We ran r²SCAN on LaCu$_3$Au$_2$ [P6/mmm] and found that its formation energy is -0.36 eV per atom.